HSE06 hybrid DFT predicts that P substituting for C (next to 3 Mo and 3 Ta) in Ta2Mo5C3N4 in P-6m2 (8.33% P) (remark: doubtful: differences from other cells or methods may come from unequal k-meshes, smearings or other settings) has an electronic DOS in a window of about ±0.4 eV centered on the Fermi energy of 0.325 states/eV per atom. HSE06 hybrid DFT predicts that a neutral La-on-Ni antisite (site 1 of 3) in La2Ni4AgP3 in P-4m2 (30-atom cell) has an electronic DOS in a window of about ±0.4 eV centered on the Fermi energy of 0.289 states/eV per atom. optB88-vdW gives Zr on the Ta site in AuTa₂ in No. 69 (12.5% Zr) an electronic DOS in a window of about ±0.4 eV centered on the Fermi energy of 0.743 states/eV per atom. DFT (PBEsol) predicts that Cl on the S site in lithium ytterbium sulfide in No. 166 (1 in 14) has an electronic DOS in a window of about ±0.4 eV centered on the Fermi energy of 3.173 states/eV per atom. rVV10 gives the neutral S vacancy (next to 1 Pt and 2 Sn) in Pt₃S₃Se₅Sn in No. 6 (24-atom cell) an electronic DOS in a window of about ±0.4 eV centered on the Fermi energy of 0.206 states/eV per atom. r2SCAN meta-GGA predicts that D88 Si₃Zr₅ has an electronic DOS in a window of about ±0.4 eV centered on the Fermi energy of 0.484 states/eV per atom. HSE06 hybrid DFT gives In on the Sn site in Ir₂NiSc₃Sn₃ in No. 189 (16.7% In) an electronic DOS in a window of about ±0.4 eV centered on the Fermi energy of 0.283 states/eV per atom. HSE06 hybrid DFT predicts that P on the Se site (4-fold site) in LaMo₆Se₈ in No. 148 (1 in 16) has an electronic DOS in a window of about ±0.4 eV centered on the Fermi energy of 0.247 states/eV per atom. HSE06 hybrid DFT gives a neutral Cr-on-B antisite in Cr3B2 in P4/mbm (30-atom cell) an electronic DOS in a window of about ±0.4 eV centered on the Fermi energy of 0.422 states/eV per atom. HSE06 hybrid DFT predicts that Pd on the Ni site in Cu₂NiPt in No. 139 (1 in 8) has an electronic DOS in a window of about ±0.4 eV centered on the Fermi energy of 0.267 states/eV per atom, a spin polarization near the Fermi level of -9.82 %, a total spin magnetic moment of the cell of 7.257 μB and a highest spin moment of any atom of 0.978 μB. r2SCAN meta-GGA predicts that a neutral Be-on-Ta antisite in Be₁₇Ta₂ in No. 166 (38-atom cell) has an electronic DOS in a window of about ±0.4 eV centered on the Fermi energy of 0.145 states/eV per atom. HSE06 hybrid DFT gives Ga on the Zn site (next to 8 Mg and 4 Zn) in Mg₅Zn₃ in No. 12 (1 in 12) an electronic DOS in a window of about ±0.4 eV centered on the Fermi energy of 0.291 states/eV per atom. r2SCAN meta-GGA predicts that Mg substituting for Ag in Au6Ag2Zn3 in C2/m (1 in 6) has an electronic DOS in a window of about ±0.4 eV centered on the Fermi energy of 0.253 states/eV per atom. PBEsol+D3(BJ) gives In3As2Sb in P-3m1 an electronic DOS in a window of about ±0.4 eV centered on the Fermi energy of 0.490 states/eV per atom. HSE06 hybrid DFT gives GeNbRu in No. 187 an electronic DOS in a window of about ±0.4 eV centered on the Fermi energy of 0.383 states/eV per atom. DFT (PBEsol) predicts that NbRhZr₂ in No. 123 has an electronic DOS in a window of about ±0.4 eV centered on the Fermi energy of 0.973 states/eV per atom.